{"formula": "Cs2AgYCl6", "sg": "#225", "case": "+2% biaxial strain in the (001) plane, other dimensions held", "xc": "DFT (PBEsol)", "remark": "without LO-TO splitting", "highest-frequency Γ mode without LO–TO splitting [1/cm]": 280}
{"formula": "molybdenum monocarbide (MoC)", "sg": "#225", "case": "on the lattice of VC", "xc": "DFT (PBE)", "average nearest-neighbor distance ⟨dNN⟩ [Å]": 2.079, "average of the 6 shortest interatomic distances from the Mo site [Å]": 2.079}
{"formula": "SrBaZr2O6", "sg": "Amm2", "xc": "DFT (PBE)", "mean atomic volume [Å³/atom]": 14.8}
{"formula": "In2Al5As5Sb2", "sg": "#160", "xc": "DFT (PBE)", "mean atomic volume [Å³/atom]": 27.0}
{"formula": "WMoSe4", "case": "sheet", "xc": "DFT (PBE)", "electron affinity χ [eV]": 5.03}
{"formula": "SnSi2Ge3", "sg": "I-4m2", "case": "+3% biaxial strain in the (001) plane", "xc": "PET-OMat-S (machine-learned potential)", "mean atomic volume [Å³/atom]": 25.2}
{"formula": "rock-salt magnesia", "xc": "r2SCAN+rVV10", "mh* (harmonic average over directions) [m_0]": 0.891}
{"formula": "InAlS3", "sg": "#194", "xc": "PBE0@PBE", "computed minimum vertical band gap [eV]": 2.893}